Simulation summary

Ir (Fm3̄m, No. 225), free-standing 0.43 nm diameter [100] nanowire, 4 atoms per unit cell, T = 300 K, transport along the wire axis; RPBE on rescaled r²SCAN geometries (remark: not checked against measurements); ballistic-limit conductance (chemical potential shift Δμ = -0.2 eV) 3.40 G₀; ballistic-limit conductance (chemical potential shift Δμ = -0.1 eV) 3.11 G₀; ballistic-limit conductance (chemical potential shift Δμ = +0.1 eV) 3.40 G₀; ballistic-limit conductance (chemical potential shift Δμ = +0.2 eV) 3.33 G₀